Formula & Space group & System & Functional & Remark & Highest-frequency Γ mode without LO–TO splitting [cm^-1] \\
\hline
AlScN2 & #156 & +1.2% uniaxial strain parallel to [11-20] & GGA-PBE & without LO-TO splitting & 652 \\